crystal & space group & case & method & frequency of the lowest Γ-point optical mode (negative values denote imaginary frequencies) [cm⁻¹] \\
\hline
Ba$_{2}$TiNbO$_{6}$ & P4/mmm & - & MACE-MPA-0 (machine-learned potential) & -98.54 \\
Ag$_{2}$GaAlS$_{4}$ & I$\bar{4}$ & +2.4% (001) biaxial strain, out-of-plane dimension fixed & DFT-PBEsol & 40.64 \\
NiCoIn & P6$_{3}$/mmc & - & PET-OMat-S (machine-learned potential) & -78.73 \\
β-tin Si & I41/amd & +2.4% uniaxial strain along [110], other dimensions held & GFN1-xTB (tight binding) & 126.8 \\